First-principles data

Compound & Symmetry & Case & Theory & Remark & Result \\
\hline
orthorhombic scandium indium telluride (ScInTe$_3$) & Cmc2$_1$ & - & rVV10 & doubtful: the gap is so narrow that the bands may be inverted & hole effective mass (harmonic mean over directions) 0.341 mₑ \\
monoclinic Mg$_5$AsP$_7$ & Cm & - & HSE06 hybrid DFT & - & calculated E$_{gap}$ 1.0 eV \\
L12 Pt$_3$Fe & - & +1.6% equibiaxial strain in (001) & HSE06 hybrid DFT & not the ground state & calculated E$_{gap}$ 0.0 eV \\
rhombohedral GeAs$_2$Te$_4$ & R$\bar{3}$m & -3.6% [1$\bar{1}$00] uniaxial strain, lateral dimensions fixed & DFT-LDA & - & elastic strain energy 12.62 meV/atom; axial stress under uniaxial loading (tensile positive) -4.349 GPa \\